At the r2SCAN-D4//ωB97X-D3(BJ) level, the gas-phase formation of In(CH3S)F2 and HF from InF3 and CH3SH by protonolysis shows an enthalpy change of the reaction at 298 K of -44.7 kJ mol⁻¹.
At the LDA on rescaled PBEsol geometries level, a kink in the step along [1-10] on the (110) surface of copper (space group Fm-3m) (modeled as a stepped and kinked (15 17 -3) surface, not reconstructed, inter-kink distance = 7.6 Å, terrace width = 9.5 Å) (remark: the same calculation in r2SCAN+rVV10 missed its lab check; not converged with the slab's thickness or the k-mesh) shows an estimated mean kink–kink distance for noninteracting thermal kinks at T = 25 °C of 150 nm and an estimated mean kink–kink distance for noninteracting thermal kinks at T = 200 °C of 11 nm.
According to r2SCAN-D4/SMD//B3LYP-D4, the aqueous cleavage of the Ge-N bond of GeF3-NH2 (a cluster model of the oxidised surface of a nitride of Ge) by HF with H3O⁺ (3 further explicit waters, etchant at 1 mol/L, its parts already together, associative path) (remark: this method missed its lab check) has a complexation free energy at 25 °C (reactant complex minus separated reactants) of 23.6 kJ mol⁻¹, a G_rel of the Ge–F bond-forming, H-transfer transition state TS1 (25 °C, zero at separated reactants) of 30.6 kJ mol⁻¹, a ΔG for forming the first intermediate, an adduct, from the separate reactants at 25 °C of -15.2 kJ mol⁻¹, a ΔG(IM2) relative to isolated reactants (adduct, T = 25 °C) of -54.7 kJ mol⁻¹, a ΔG(TS3) vs. separated reactants (Ge–O formation, H transfer, 25 °C) of -48.4 kJ mol⁻¹ and a Gibbs free energy of the third intermediate (adduct) relative to the separated reactants at 25 °C of -97.5 kJ mol⁻¹.
At the HSE06 level, the Al–Fe complex (Al_Si–Fe_i) in silicon-I (spin state with total moment 4 μB for defect charge +1 and 3 μB for defect charge 0) (remark: such values missed their lab check) shows an E(q = +1, R_eq of q = 0) − E(q = +1, R_eq of q = +1) of 0.10 eV, a Huang–Rhys factor S for relaxation in charge state +1 from the geometry of charge state 0 of 5.4, an accepting-mode phonon energy ħΩ for charge state +1, along the +1/0 configuration coordinate of 19 meV, an E(q = 0, R_eq of q = +1) − E(q = 0, R_eq of q = 0) of 0.11 eV, a Huang–Rhys factor S for relaxation in charge state 0 from the geometry of charge state +1 of 5.7 and an accepting-mode phonon energy ħΩ for charge state 0, along the +1/0 configuration coordinate of 19 meV.